Calculated properties

## PI$_3$ (space group R$\bar{3}$, No. 148)
PBE+D3(BJ) results
remark: without LO-TO splitting
highest zone-center phonon frequency: 289 cm-1